DFT results

## Pr₂CoN₃ (Immm)
r²SCAN+rVV10 results
atomic volume: 14 A^3/atom